Computed values

1. β-ZrF4(100) with one added ZrF4 unit, reaction ZrBr4* → ZrBr4(g) at the added Zr atom (originally bonded to 6 F), 1.54 nm² cell: RPBE//r²SCAN+rVV10 (remark: not checked against measurements; a state may be metastable) etch product desorption energy -0.45 eV
2. HfO2 (amorphous, 6.7 surface F per nm²), C atom (bonded to 3 H and N; one of 4 alike) of intact adsorbed SiMe2(NMe2)2, adsorption density 0.84 nm⁻²: HSE06 ΔSCF on r²SCAN+rVV10 geometries (remark: its lab check passed, but had no case like this; one small patch, and a learned potential made the glass; the surface is metastable, as it has a lower form) C 1s binding energy (referenced to the vacuum level of the adsorbate-free surface, calibrated to one measured line) 291.77 eV